Computed values

| Compound | Symmetry | Case | Method | Density of states within about 0.4 eV of the Fermi level [states/eV per atom] |
|---|---|---|---|---|
| SrHfZr2N4 | R3m | neutral Sr vacancy, cell size N_atoms = 32 | PBEsol | 0.220 |